formula & system & functional & remark & q(E_F = E_VBM), Si [e] & stable charge state at the Si CBM [e] \\
\hline
O vacancy with added N near the SiO2/Si(001) interface (model 3) & 1.8 Å into the amorphous SiO2 from interface 1 & TASK & one site in one model; shallow levels aren't counted; includes a wider rearrangement of the stack; the defect moves or rebonds away from this site; its depth differs with its charge & 1 & -1 \\
single Si vacancy in the near-interface region of Si4O5N2 on (001)-oriented Si & 1.0 Å into the Si from interface 1, at a site bonded to 1 O + 3 Si & HSE06 & one site in one model; shallow levels aren't counted & 1 & 0.00 \\
single Si vacancy in the near-interface region of HfO2 on (001)-oriented Si & 0.3 Å into the Si from interface 2, the lower (001) face of Si against HfO2, at a site bonded to 2 O + 2 Si & HISS & one site in one model; shallow levels aren't counted; includes a wider rearrangement of the stack & 2 & 0.00 \\
interstitial H near the interface of HfO2/SiO2 on Si(110) & 0.1 Å into the Si from interface 1, the upper (110) face of Si against SiO2, bonded to 1 O at charge +1, bonded to 1 Si at charge -1 & TASK & one site in one model; shallow levels aren't counted; its depth differs with its charge & 1 & -1 \\